Computed values

compound & space group & case & method & result & experiment \\
\hline
CuGaAl & F-43m & - & r²SCAN & crystal density 5.69 g cm⁻³; cohesion energy 3.61 eV/atom; DOS at the Fermi level 0.254 per eV per atom & - \\
Cs3InSe3 & P63/m & - & r²SCAN & crystal density 3.64 g cm⁻³; energy relative to the most stable decomposition products 82 meV atom⁻¹; cohesion energy 2.93 eV/atom & - \\
LuScH2Cl2 & R3m & - & r2SCAN+rVV10 & crystal density 5.04 g cm⁻³; energy relative to the most stable decomposition products 5 meV atom⁻¹; cohesion energy 4.29 eV/atom; DOS at the Fermi level 0.17 per eV per atom & - \\
RbBF4 (rubidium tetrafluoroborate) & F-43m & - & r²SCAN & crystal density 2.86 g cm⁻³ & - \\
Sr(PF6)Cl & P4/nmm & - & r²SCAN & crystal density 3.39 g cm⁻³; energy relative to the most stable decomposition products -29 meV atom⁻¹; cohesion energy 4.41 eV/atom & - \\
ZnBe2N2 & P-3m1 & - & r²SCAN & crystal density 4.81 g cm⁻³ & - \\
NaBeSb & P63/mmc & - & r2SCAN+rVV10 & crystal density 3.74 g cm⁻³; energy relative to the most stable decomposition products 5 meV atom⁻¹; cohesion energy 2.89 eV/atom & density = 3.71 g/cm³ (Ni2In type, directly measured density) \\
Ga4SiS4 & Pa-3 & - & r2SCAN+rVV10 & crystal density 3.91 g cm⁻³; energy relative to the most stable decomposition products 23 meV atom⁻¹; cohesion energy 3.92 eV/atom & - \\
TiNi3-type ThPd3 & - & - & r²SCAN & crystal density 12.36 g cm⁻³; energy relative to the most stable decomposition products -100 meV atom⁻¹; cohesion energy 5.51 eV/atom; DOS at the Fermi level 0.22 per eV per atom & - \\
Y2Au & Pnma & - & r²SCAN & crystal density 7.85 g cm⁻³; energy relative to the most stable decomposition products -47 meV atom⁻¹; cohesion energy 4.60 eV/atom; DOS at the Fermi level 0.84 per eV per atom & - \\
InGe4SeI2 & P-3m1 & - & r2SCAN+rVV10 & crystal density 5.30 g cm⁻³; energy relative to the most stable decomposition products 45 meV atom⁻¹; cohesion energy 3.33 eV/atom & - \\
MgCdZnP2 & P2/m & - & r²SCAN & crystal density 4.61 g cm⁻³; energy relative to the most stable decomposition products 57 meV atom⁻¹; cohesion energy 2.58 eV/atom & - \\
CePtN & P4/nmm & - & r²SCAN & crystal density 10.60 g cm⁻³; energy relative to the most stable decomposition products 83 meV atom⁻¹; cohesion energy 6.03 eV/atom; DOS at the Fermi level 0.27 per eV per atom & - \\
LiPdCuSb & F-43m & - & r²SCAN & crystal density 8.04 g cm⁻³; energy relative to the most stable decomposition products 71 meV atom⁻¹; cohesion energy 3.42 eV/atom; DOS at the Fermi level 0.28 per eV per atom & - \\
NbVB2 & Amm2 & - & r²SCAN & crystal density 6.69 g cm⁻³; energy relative to the most stable decomposition products 51 meV atom⁻¹; cohesion energy 6.70 eV/atom; DOS at the Fermi level 0.27 per eV per atom & - \\
ScRhPd2H2 & C2 & spin polarization neglected & r²SCAN & crystal density 9.02 g cm⁻³; cohesion energy 4.28 eV/atom; DOS at the Fermi level 0.186 per eV per atom & - \\